Simulation summary

At the r²SCAN level, the (100) facet of Mg3(AsO4)2 (P21/c) shows a surface energy σ of 0.90 J/m2.
According to r²SCAN, the (107) surface of ZrGeSi (I41/amd) has a surface energy σ of 1.47 J/m2.
At the r²SCAN level, the (310) surface of CuAl2PN4 (Pnma) shows a surface energy σ of 1.86 J/m2.
According to r²SCAN, the (001) facet of MgZnSnO4 (P4122) has a surface energy σ of 1.29 J/m2.
According to r²SCAN, the (10-10) facet of Ca6PtGa2 (P-62m) has a surface energy σ of 0.64 J/m2.
At the r2SCAN+rVV10 level, the (001) facet of CsAu3Ga4 (P4/mmm) (alternative termination) shows a surface energy σ of 0.56 J/m2.
At the GGA-PBEsol level, the (311) facet of LiCuAl2 (F-43m) shows a surface energy σ of 0.89 J/m2.
At the r²SCAN level, the (21-32) facet of YFe3Si2 (P6/mmm) shows a surface energy σ of 2.04 J/m2.
According to r²SCAN, the (010) surface of CaLaAg3 (Cmcm) has a surface energy σ of 0.57 J/m2.
According to r²SCAN, the (10-1) facet of Mn9Pd10Ge8 (Cm) has a surface energy σ of 1.23 J/m2.
According to GGA-PBEsol, the (010) facet of KAg3GaTa3O12 (P21/m) has a surface energy σ of 0.78 J/m2.
At the r2SCAN+U level, the (100) surface of Cu3Ti2Ta2O12 (Pn-3) (remark: may be polar) shows a surface energy σ of 1.33 J/m2.
According to r2SCAN+rVV10, the (010) surface of Rb3VSe4 (Pnma) has a surface energy σ of 0.29 J/m2.
According to r²SCAN, the (110) facet of Cu3Al (I4/mmm) has a surface energy σ of 1.74 J/m2.
At the r2SCAN+rVV10 level, the (101) facet of In4PbBi3 (I4/mcm) (remark: perhaps lowered by a distortion) shows a surface energy σ of 0.48 J/m2.
According to r²SCAN, the (310) facet of wurtzite-derived Zn2SbN3 has a surface energy σ of 1.57 J/m2.